{"formula": "phosphosilicate glass with one P to eight Si (modelled as Si32P4O74)", "case": "one CH4 molecule, at one cell's bottleneck, in a ring of 9 Si, 1 P and 10 O atoms, centred 2.12 Å from the nearest atom of the undisturbed glass, closest contact H to O 2.07 Å, at the transition state", "xc": "r2SCAN+rVV10", "remark": "the glass is a bond-switching model", "Bader charge of the molecule [e]": 0.01, "longest bond length in the molecule [Å]": 1.089, "largest displacement of an atom of the glass [Å]": 0.71, "strain energy of the glass [eV]": 0.75}
{"formula": "SiO2 (amorphous, Si:OH = 6:1, model formula Si36O75H6)", "case": "one CH4 molecule, at one cell's lowest site, centred 3 Å from the nearest atom of the undisturbed glass, closest contact H to O 2.53 Å, at rest", "xc": "r2SCAN+rVV10", "remark": "the glass is a bond-switching model", "Bader charge of the molecule [e]": 0.01, "longest bond length in the molecule [Å]": 1.094, "largest displacement of an atom of the glass [Å]": 0.94, "strain energy of the glass [eV]": 0.03}
{"formula": "amorphous SiOCN with 11% H (modelled as Si40O40N18C10H14)", "case": "one CO molecule, at one cell's lowest site, centred 3.03 Å from the nearest atom of the undisturbed glass, closest contact O to H 2.67 Å, at rest", "xc": "r2SCAN+rVV10", "remark": "the glass is a bond-switching model; for the intact gas, which may also react with the glass", "Bader charge of the molecule [e]": -0.01, "bond length in the molecule [Å]": 1.136, "largest displacement of an atom of the glass [Å]": 0.06, "strain energy of the glass [eV]": 0.00}
{"formula": "amorphous silicon oxycarbide with 9% C and no H (modelled as Si42C10O64)", "case": "one CO molecule, at one cell's bottleneck, in a ring of 7 Si and 7 O atoms, centred 2.31 Å from the nearest atom of the undisturbed glass, closest contact C to O 2.52 Å, at the transition state", "xc": "r2SCAN+rVV10", "remark": "the glass is a bond-switching model; for the intact gas, which may also react with the glass", "Bader charge of the molecule [e]": -0.03, "bond length in the molecule [Å]": 1.139, "largest displacement of an atom of the glass [Å]": 0.23, "strain energy of the glass [eV]": 0.22}
{"formula": "low-density SiO2 glass", "case": "one HF molecule, at one cell's lowest site, centred 2.49 Å from the nearest atom of the undisturbed glass, closest contact H to O 1.59 Å, at rest", "xc": "r2SCAN+rVV10", "remark": "the glass is a bond-switching model", "Bader charge of the molecule [e]": -0.05, "bond length in the molecule [Å]": 0.961, "largest displacement of an atom of the glass [Å]": 0.12, "strain energy of the glass [eV]": 0.10}
{"formula": "BPSG with an atomic ratio B:P:Si = 3:2:14 (modeled as Si28B6P4O75)", "case": "one NH3 molecule, at one cell's lowest site, centred 2.17 Å from the nearest atom of the undisturbed glass, closest contact N to B 1.67 Å, at rest", "xc": "r2SCAN+rVV10", "remark": "the glass is a bond-switching model", "Bader charge of the molecule [e]": 0.10, "longest bond length in the molecule [Å]": 1.024, "largest displacement of an atom of the glass [Å]": 0.43, "strain energy of the glass [eV]": 1.28}
{"formula": "organosilicate glass (SiCOH) with CH2 as a quarter of its bridges (modelled as Si32C16O48H32)", "case": "one HCl molecule, at one cell's bottleneck, in a ring of 10 Si, 3 C and 7 O atoms, centred 1.3 Å from the nearest atom of the undisturbed glass, closest contact H to O 1.71 Å, at the transition state", "xc": "r2SCAN+rVV10", "remark": "the glass is a bond-switching model; the top is approximate, as no saddle converged", "Bader charge of the molecule [e]": -0.04, "bond length in the molecule [Å]": 1.308, "largest displacement of an atom of the glass [Å]": 1.59, "strain energy of the glass [eV]": 0.97}
{"formula": "porous organosilicate glass (SiCOH) with a CH3:Si ratio of 2:3 (Si27C18O45H54 model)", "case": "one Cl2 molecule, at one cell's lowest site, centred 3.02 Å from the nearest atom of the undisturbed glass, closest contact Cl to O 2.69 Å, at rest", "xc": "r2SCAN+rVV10", "remark": "the glass is a bond-switching model; for the intact gas, which may also react with the glass", "Bader charge of the molecule [e]": -0.04, "bond length in the molecule [Å]": 2.001, "largest displacement of an atom of the glass [Å]": 0.16, "strain energy of the glass [eV]": 0.02}
{"formula": "hydrogenated amorphous silicon carbonitride (SiCN:H) with 39% H (modelled as Si36N22C28H54)", "case": "one H2O molecule, at one cell's lowest site, centred 2.17 Å from the nearest atom of the undisturbed glass, closest contact H to N 1.88 Å, at rest", "xc": "r2SCAN+rVV10", "remark": "the glass is a bond-switching model; for the intact gas, which may also react with the glass", "Bader charge of the molecule [e]": -0.03, "longest bond length in the molecule [Å]": 0.990, "largest displacement of an atom of the glass [Å]": 0.48, "strain energy of the glass [eV]": 0.06}
{"formula": "hydrogenated amorphous silicon, with 10% H (modelled as H12Si108)", "case": "one CH4 molecule, at one cell's lowest site, centred 2.09 Å from the nearest atom of the undisturbed glass, closest contact H to H 2.06 Å, at rest", "xc": "r2SCAN+rVV10", "remark": "a learned potential made the glass", "Bader charge of the molecule [e]": -0.05, "longest bond length in the molecule [Å]": 1.092, "largest displacement of an atom of the glass [Å]": 0.32, "strain energy of the glass [eV]": 0.12}
{"formula": "non-crystalline SiCN hydrogenated to 21 at.% H (cell formula Si46N32C26H28)", "case": "one HF molecule, at one cell's lowest site, centred 2.47 Å from the nearest atom of the undisturbed glass, closest contact H to N 1.53 Å, at rest", "xc": "r2SCAN+rVV10", "remark": "the glass is a bond-switching model; for the intact gas, which may also react with the glass", "Bader charge of the molecule [e]": -0.12, "bond length in the molecule [Å]": 1.009, "largest displacement of an atom of the glass [Å]": 0.05, "strain energy of the glass [eV]": 0.10}
{"formula": "hydrogenated amorphous carbon (a-C:H) with 36% H (modelled as C96H54)", "case": "one HF molecule, at one cell's bottleneck, in a ring of 21 C atoms, centred 1.37 Å from the nearest atom of the undisturbed glass, closest contact H to H 1.56 Å, at the transition state", "xc": "r2SCAN+rVV10", "remark": "the glass is a bond-switching model", "Bader charge of the molecule [e]": -0.07, "bond length in the molecule [Å]": 0.956, "largest displacement of an atom of the glass [Å]": 0.85, "strain energy of the glass [eV]": 0.43}
{"formula": "amorphous hydrogenated silicon carbide (a-SiC:H) containing 42 at.% hydrogen (Si40C44H60 model)", "case": "one H2 molecule, at one cell's lowest site, centred 2.37 Å from the nearest atom of the undisturbed glass, closest contact H to H 2.32 Å, at rest", "xc": "r2SCAN+rVV10", "remark": "the glass is a bond-switching model", "Bader charge of the molecule [e]": 0.00, "bond length in the molecule [Å]": 0.747, "largest displacement of an atom of the glass [Å]": 0.03, "strain energy of the glass [eV]": 0.00}
{"formula": "amorphous silicon nitride with 20 at.% incorporated H (SiN:H, simulated as Si44N62H26)", "case": "one NH3 molecule, at one cell's bottleneck, in a ring of 7 Si and 7 N atoms, centred 1.45 Å from the nearest atom of the undisturbed glass, closest contact H to H 1.67 Å, at the transition state", "xc": "r2SCAN+rVV10", "remark": "the glass is a bond-switching model; bonds of the glass change; for the intact gas, which may also react with the glass; a lower path may be missing", "Bader charge of the molecule [e]": -0.01, "longest bond length in the molecule [Å]": 1.020, "largest displacement of an atom of the glass [Å]": 1.26, "strain energy of the glass [eV]": 1.62, "strain energy that stays once the gas is removed [eV]": 0.22}
{"formula": "amorphous phase of Si4O5N2", "case": "one CO molecule, at one cell's lowest site, centred 2.69 Å from the nearest atom of the undisturbed glass, closest contact C to O 2.78 Å, at rest", "xc": "r2SCAN+rVV10", "remark": "a learned potential made the glass; for the intact gas, which may also react with the glass", "Bader charge of the molecule [e]": -0.02, "bond length in the molecule [Å]": 1.141, "largest displacement of an atom of the glass [Å]": 0.10, "strain energy of the glass [eV]": 0.03}
{"formula": "amorphous phase of Ga2O3", "case": "one H2 molecule, at one cell's bottleneck, in a ring of 4 Ga and 4 O atoms, centred 1.56 Å from the nearest atom of the undisturbed glass, closest contact H to O 1.94 Å, at the transition state", "xc": "r2SCAN+rVV10", "remark": "a learned potential made the glass; for the intact gas, which may also react with the glass", "Bader charge of the molecule [e]": -0.03, "bond length in the molecule [Å]": 0.737, "largest displacement of an atom of the glass [Å]": 0.60, "strain energy of the glass [eV]": 0.64}